According to HSE06 hybrid DFT, an O vacancy near the interface of SiO2 on Si(001) (3.1 Å into the amorphous SiO2 from interface 2, at a site bonded to 2 Si) (remark: one site in one model; one charge is only metastable; its rebonding leaves an atom further out short of a bond; the defect moves or rebonds away from this site; not converged with the cell's size; this method missed its lab check) has a transition level above valence band of Si (+2/0) of -0.84 eV, a transition level below conduction band of Si (+2/0) of 1.97 eV, a transition level above valence band of amorphous SiO2 (+2/0) of 2.96 eV and a transition level below conduction band of amorphous SiO2 (+2/0) of 4.51 eV.